DFT results

Crystal	Symmetry	Case	Theory	Remark	Formation energy [eV/atom]
Cr0.75Bi1.25Te3	R-3m, no. 166	substitutionally disordered alloy	r2SCAN+rVV10	-	-0.29
CuCaP	P63/mmc, no. 194	-	r2SCAN	-	-1.00
Rh0.25Sb1.75Se3	P1, no. 1	substitutionally disordered alloy	r2SCAN+rVV10	The cell didn't keep the structure that is given, since its atoms moved up to 1.3 Å from their sites, so its values are those of a distorted form	-0.28
CrNbB3	Cmcm, no. 63	substitutionally disordered alloy	r2SCAN	-	-0.53
Co12Sc2P7	P-6, no. 174	-	r2SCAN	-	-0.74
Cd7ZnTe8	F-43m	-	r2SCAN+rVV10	-	-0.51
Pb4Au3Th3	I-43d, no. 220	-	r2SCAN	-	-0.60
AgCuIn2S4	I-4	-	r2SCAN	-	-0.60
RhAg2CaCl8	P2/m, no. 10	-	r2SCAN+rVV10	-	-1.23
Cu2BaGeSe4	P3121, no. 152	-	r2SCAN+rVV10	-	-0.84
CoY2C	Immm, no. 71	-	r2SCAN+rVV10	-	-0.29
orthorhombic TiLa2O5	-	-	r2SCAN	-	-3.68